Formula  Symmetry  System  Method  Remark  Result
rhombohedral ZrCl  R-3m, No. 166  holes  r2SCAN with spin–orbit coupling  The undoped crystal's own electrons and holes change the coefficient by 10 μV/K or more up to 10²⁰ per cm³ at 300 K, up to 10²⁰ at 600 K and up to 10²¹ at 900 K, and the second set's often at heavier doping and lower temperature too. Those values, of which some even have their sign reversed, hang on the overlap, and on giving electrons and holes the same relaxation time. r2SCAN can close a real gap. HSE06 gives these bands no gap  highest power factor over relaxation time (300 K) 0.78 ×10¹⁰ W/(m K² s); highest power factor over relaxation time (600 K) 1.7 ×10¹⁰ W/(m K² s); highest power factor over relaxation time (900 K) 1.3 ×10¹⁰ W/(m K² s)
AgTaWO6  R3  -  DFT (r2SCAN)  -  electronic permittivity 5.71; ionic permittivity 53.5; refractive index 2.39; birefringence 0.095; reflectance below the gap 0.168; electronic polarisability 16.9 Å³ per formula unit
C2H3O7PU  P21/c  -  r2SCAN+rVV10  -  isochoric specific heat at 298 K 0.460 J/(g K)
cubic Sr3BiN  Pm-3m, No. 221  -  r2SCAN+rVV10 and r2SCAN  -  mean longitudinal polar phonon 31 meV